Within MS-PBEl, substitutional silicon on the aluminum site in cubic Ag₇Al (Fm3̄m) (1 in 4) (remark: doubtful: it includes the strain energy of another functional's geometry) is found to have a substitution energy of 1.24 eV. Within HSE, Sn substituting for Bi (site 2 of 2) in MgFeBi2O6 (R3) (1 in 8) (remark: doubtful: the run may have ended in a false, metastable or unconverged electronic or spin state) is found to have a substitution energy of -3.47 eV. Substitutional nitrogen on the sulfur site (next to 2 Mo and 1 Nb) in monoclinic Mo₃NbS₃Se₅ (Cm) (1 in 6) was studied in r2SCAN+D3(BJ), where its substitution energy equals 1.78 eV. Within r2SCAN+SOC, Pb substituting for Al (next to 12 Ag) in Ag7Al3 (P-1) (1 in 9) (remark: doubtful: it includes the strain energy of another functional's geometry) is found to have a substitution energy of 0.83 eV. Within r2SCAN+D3(BJ), substitutional indium on the tin site in hexagonal S₂Se₂SnW (P6̄m2) (1 in 4) is found to have a substitution energy of -0.50 eV. Substitutional gallium on the tantalum site in anti-CdI2-type tantalum hemicarbide (1 in 18) was studied in GGA-PBEsol, where its substitution energy equals 2.72 eV. Within HSE, Ir substituting for Si (site 5 of 5) in SiC (P3m1) (1 in 20) (remark: doubtful: it includes the strain energy of another functional's geometry) is found to have a substitution energy of 4.73 eV. Substitutional lead on the silicon site (site 5 of 5) in triclinic C₆Ge₂Si₅Sn₃ (P1) (1 in 10) was studied in r2SCAN+SOC (remark: doubtful: it includes the strain energy of another functional's geometry), where its substitution energy equals 1.23 eV. Substitutional potassium on the strontium site (11-fold site) in hexagonal Bi₂PtSr₆ (P6̄2m) (1 in 18) was studied in r²SCAN, where its substitution energy equals 0.48 eV. Within SevenNet-l3i5 (machine-learned potential), substitutional fluorine on the oxygen site in rhombohedral Ba₃BiNaO₆ (R3̄c) (1 in 24) is found to have a substitution energy of -1.98 eV. Substitutional gallium on the germanium site (next to 2 Ni and 1 Pt) in monoclinic Ge₄NiPtZr₂ (Pm) (1 in 16) was studied in optB86b-vdW (remark: doubtful: it includes the strain energy of another functional's geometry), where its substitution energy equals -0.12 eV. Within GGA-PBEsol, substitutional bromine on the sulfur site in monoclinic PSSe₂Y₄ (P2/m) (1 in 4) is found to have a substitution energy of 2.11 eV. Within HSE, Te substituting for Ti in TiS2 (I41/amd) (1 in 8) (remark: doubtful: it includes the strain energy of another functional's geometry) is found to have a substitution energy of 4.79 eV. Substitutional lead on the gallium site (site 3 of 4) in rhombohedral AlGa₄N₂P₃ (R3m) (1 in 12) was studied in vdW-DF3-opt2 (remark: doubtful: it includes the strain energy of another functional's geometry), where its substitution energy equals 0.96 eV. Substitutional tin on the germanium site in chalcopyrite zinc germanium arsenide (1 in 8) was studied in HSE (remark: doubtful: it includes the strain energy of another functional's geometry), where its substitution energy equals 0.00 eV. Substitutional lead on the magnesium site (site 3 of 3) in tetragonal Ir₄Mg₃Nb (P4/mmm) (1 in 12) was studied in SevenNet-0 (machine-learned potential), where its substitution energy equals 1.71 eV. Within r²SCAN, substitutional scandium on the iron site in isoferroplatinum (FePt₃) (1 in 8) (remark: not the ground state) is found to have a substitution energy of -3.28 eV. Within GGA-PBEsol, substitutional silicon on the aluminum site in tetragonal Al₂Sc₉Zr (P4/mmm) (1 in 4) is found to have a substitution energy of -0.51 eV. Substitutional arsenic on the bismuth site in monoclinic BiO₃Y (C2/c) (1 in 8) was studied in GGA-PBEsol, where its substitution energy equals -0.17 eV. N substituting for S (site 5 of 10) in Ta2NbMo2S10 (P1) (1 in 20) was studied in r2SCAN+D3(BJ), where its substitution energy equals 1.45 eV. Within GGA-PBEsol, substitutional phosphorus on the sulfur site (3-fold site) in triclinic Cu₂S₄Tl₂Zr (P1̄) (1 in 12) is found to have a substitution energy of 1.73 eV. Ni substituting for Cu in Mg3Y3Cu2Zn (P31m) (1 in 6) was studied in r²SCAN, where its substitution energy equals -0.20 eV. In substituting for Si in BaSi2 (P4332) (1 in 16) was studied in r2SCAN+D3(BJ) (remark: doubtful), where its substitution energy equals 0.17 eV. Within HSE, substitutional beryllium on the silver site in chalcopyrite silver aluminum telluride (1 in 10) (remark: doubtful: it includes the strain energy of another functional's geometry) is found to have a substitution energy of 1.78 eV. Within r2SCAN+rVV10, P substituting for S (site 2 of 3) in SnPtS3Te (P3m1) (1 in 12) is found to have a substitution energy of 0.72 eV. Within N12, substitutional oxygen on the nitrogen site (site 2 of 4) in monoclinic N₂ScY (P2/m) (1 in 12) (remark: doubtful: it includes the strain energy of another functional's geometry) is found to have a substitution energy of -3.55 eV. Substitutional palladium on the molybdenum site (site 1 of 2) in δ3-molybdenum mononitride (1 in 16) was studied in optB88-vdW (remark: doubtful: it includes the strain energy of another functional's geometry), where its substitution energy equals 3.19 eV. Within HSE, substitutional selenium on the tellurium site (site 1 of 3) in tetragonal Cd₅MgTe₆ (P4̄m2) (1 in 12) is found to have a substitution energy of -0.25 eV. Substitutional iodine on the selenium site in monoclinic Cu₂GeHgS₃Se (Cm) (1 in 4) was studied in PET-OMat-S (machine-learned potential), where its substitution energy equals 0.79 eV. Within GGA-PBEsol, substitutional aluminum on the tin site in trigonal IrSn (P3̄m1) (1 in 18) is found to have a substitution energy of -0.14 eV. Within LDA, substitutional silicon on the molybdenum site in monoclinic Al₅Mo (C2/c) (1 in 6) (remark: doubtful: it includes the strain energy of another functional's geometry) is found to have a substitution energy of 3.14 eV. Within r²SCAN, substitutional phosphorus on the tellurium site (site 1 of 2) in monoclinic Ag₂Ga₂STe₃ (C2) (1 in 12) is found to have a substitution energy of 1.01 eV.